First-principles data

| formula | space group | functional | volume [Å³ per atom] |
|---|---|---|---|
| MgTaNbO₆ | P3, trigonal | DFT-PBE | 12.0 |